At the r²SCAN+rVV10 level, InGaZnO<sub>4</sub> (amorphous, OH-terminated, rearranged) with F substituted for OH at an areal density of 0.9 nm⁻² (1.16 nm^2 surface supercell) (remark: one patch of a glass that a learned potential made) shows a q_Ga from Bader analysis before modification, averaged over surface Ga that will bond to 1 added F of 1.96 e, a mean net atomic charge (Bader) after modification, surface Ga with 1 added F neighbors of 2.00 e, a mean Ga–O back-bond length before modification, for back bonds that stay intact, surface Ga bonded to 1 of the added F of 1.857 Å and a ⟨d(Ga–O)⟩ of the intact back bonds after modification for surface Ga bonded to 1 of the added F atoms of 1.844 Å.